gas-phase ligand exchange AlH(C2H5)2 + AlH3 → AlH2(C2H5) + AlH2(C2H5) | ωB97X-D3(BJ) | length of the newly formed Al–H bond in the product: 1.59 Å | Mayer bond order of the new Al-H bond in the product: 0.95 | length of the newly formed Al–C bond in the product: 1.95 Å | Mayer bond order of the new Al-C bond in the product: 1.03 | Hirshfeld charge at the Al center of the product: 0.51 e
MgO (Fm-3m, no. 225), Sc_Mg-Ti_Mg complex, lowest formation energy configuration for each q | HSE06 hybrid DFT (remark: the supercell may bias an open shell's anisotropy; not checked against measurements) | lowest eigenvalue of the elastic dipole tensor in charge state 0 (positive for lattice expansion): 4.8 eV | P_2 (q = 0), elastic dipole tensor eigenvalue with P_1 ≤ P_2 ≤ P_3 (positive for expansion): 9.7 eV | highest principal component of the elastic dipole tensor, P_max (charge state 0, positive for expansion of the host): 11.6 eV